First-principles data

formula; symmetry; functional; remark; result
rhombohedral Mn3ZnS2Te2; R3m; LDA; not the ground state; "D(E) averaged from about 0.2 eV below to about 0.2 eV above E_F 0.365 states/eV per atom; spin polarization near E_F -82.80 %; highest spin moment of any atom 4.820 μ_B"
orthorhombic Sr3In4; Immm; HSE06; -; "D(E) averaged from about 0.2 eV below to about 0.2 eV above E_F 0.418 states/eV per atom; polycrystalline shear modulus in the Voigt-Reuss-Hill approximation 19.64 GPa; Young's modulus (Voigt–Reuss–Hill average) 47.41 GPa; Poisson's ratio (Voigt–Reuss–Hill average) 0.207; longitudinal acoustic velocity (polycrystalline average) 3.245 km/s; transverse elastic wave velocity in the polycrystal 1.973 km/s"